Simulation summary

When TiV$_{2}$Ru (No. 216) is calculated with PBEsol, the lowest optical-branch frequency at the BZ center (negative for an imaginary mode) is 221.6 cm-1.

When BeHg$_{2}$Te$_{3}$ (No. 36) is calculated with PBEsol, the lowest optical-branch frequency at the BZ center (negative for an imaginary mode) is 23.62 cm-1.

We ran PBEsol on Rb$_{2}$PdSSe (No. 44) and found that its lowest optical-branch frequency at the BZ center (negative for an imaginary mode) is 55.55 cm-1.

When Mo$_{3}$Cr (No. 123) is calculated with PBEsol, the lowest optical-branch frequency at the BZ center (negative for an imaginary mode) is 136.1 cm-1.

When RuCoCu (No. 164) is calculated with PBEsol, the lowest optical-branch frequency at the BZ center (negative for an imaginary mode) is 65.10 cm-1.

When Mn6Ge2P (P-62m) is calculated with MACE-MPA-0 (machine-learned potential), the lowest optical-branch frequency at the BZ center (negative for an imaginary mode) is 116.2 cm-1.

When Ag$_{5}$Te$_{2}$Se (No. 15) is calculated with PBEsol, the lowest optical-branch frequency at the BZ center (negative for an imaginary mode) is 10.66 cm-1.

We ran PBEsol on KTaN2 (I-42d) and found that its lowest optical-branch frequency at the BZ center (negative for an imaginary mode) is 78.87 cm-1.

We ran PET-MAD-S 1.6 (machine-learned potential) on Sc$_{5}$Pd$_{4}$Zn (No. 123) and found that its lowest optical-branch frequency at the BZ center (negative for an imaginary mode) is 48.39 cm-1.

When Co$_{3}$Al$_{2}$Si (No. 123) is calculated with MACE-MPA-0 (machine-learned potential), the lowest optical-branch frequency at the BZ center (negative for an imaginary mode) is 146.9 cm-1.

When Pd$_{7}$Ag$_{6}$ (No. 166) is calculated with PBEsol, the lowest optical-branch frequency at the BZ center (negative for an imaginary mode) is 32.52 cm-1.

When IrTe$_{5}$ (No. 12) is calculated with PBEsol, the lowest optical-branch frequency at the BZ center (negative for an imaginary mode) is 51.01 cm-1.

When Y$_{3}$Sb$_{2}$Te (No. 164) is calculated with PBEsol, the lowest optical-branch frequency at the BZ center (negative for an imaginary mode) is 82.82 cm-1.

When Na$_{2}$Li$_{2}$SrP$_{2}$ (No. 166) is calculated with SevenNet-l3i5 (machine-learned potential), the lowest optical-branch frequency at the BZ center (negative for an imaginary mode) is 98.16 cm-1.

We ran PET-OMAD-S (machine-learned potential) on Sc$_{5}$AuCu$_{4}$ (No. 123) and found that its lowest optical-branch frequency at the BZ center (negative for an imaginary mode) is 51.89 cm-1.

We ran PBEsol on Hf$_{2}$TaRu (No. 123) and found that its lowest optical-branch frequency at the BZ center (negative for an imaginary mode) is 99.80 cm-1.

We ran PET-OMat-S (machine-learned potential) on AgCuAu$_{2}$Sn$_{2}$ (No. 71) and found that its lowest optical-branch frequency at the BZ center (negative for an imaginary mode) is 42.78 cm-1.

We ran PBEsol on CaLa2ThN4 (I4/mmm) and found that its lowest optical-branch frequency at the BZ center (negative for an imaginary mode) is 99.74 cm-1.

We ran SevenNet-0 (machine-learned potential) on V$_{2}$Ir$_{3}$Al (No. 123) and found that its lowest optical-branch frequency at the BZ center (negative for an imaginary mode) is 61.57 cm-1.

We ran PBEsol on Sc$_{5}$Pt$_{4}$Zn (No. 123) and found that its lowest optical-branch frequency at the BZ center (negative for an imaginary mode) is 48.62 cm-1.

When ordered Mg$_{0.5}$Zn$_{0.5}$Sc (No. 99) is calculated with PBEsol, the lowest optical-branch frequency at the BZ center (negative for an imaginary mode) is 126.2 cm-1.

When Ta8Ag (I4/mmm) is calculated with PBEsol, the lowest optical-branch frequency at the BZ center (negative for an imaginary mode) is 82.56 cm-1.

When BaTiNiAs$_{2}$ (No. 119) is calculated with PET-OMat-S (machine-learned potential), the lowest optical-branch frequency at the BZ center (negative for an imaginary mode) is 81.45 cm-1.

When Ta$_{3}$WC$_{3}$ (No. 160) is calculated with PBEsol, the lowest optical-branch frequency at the BZ center (negative for an imaginary mode) is 69.92 cm-1.